Simulation summary

Q: What does r²SCAN give for Zr6Ge2Si (P-62m)?
A: The rigidity modulus is 75 GPa and the Young modulus is 188 GPa.

Q: What does r²SCAN give for Ta3Al3C (Fd-3m)?
A: The rigidity modulus is 124 GPa and the Young modulus is 309 GPa.

Q: What does r²SCAN give for a neutral N vacancy in Hf3BN2 (Immm) (N-rich)?
A: The formation enthalpy is 3.69 eV.

Q: What does r²SCAN give for Ba2FePdCuZnAs4 (Pccm)?
A: The crystallographic density D_x is 6.55 g cm⁻³, the energy relative to competing phases is 49 meV/atom, the energy of cohesion is 3.69 eV atom⁻¹ and the density of states at the Fermi level is 0.32 per eV per atom.

Task: estimate the RPBE result for Co4Ga3Sn (110) (Im-3m).
Answer: E_ad of H using RPBE -0.10 eV

Task: estimate the GGA-PBEsol result for Y2O3 (R-3c).
Answer: net spin moment 0.00 Bohr magnetons per atom

Q: What does r²SCAN give for tetragonal Tb2Ge2O7?
A: The crystallographic density D_x is 6.57 g cm⁻³ and the energy relative to competing phases is -41 meV/atom.

Q: What does r²SCAN give for Cu3Ga5Sb2S6 (I-43m)?
A: The V/N is 21.0 Å^3/atom.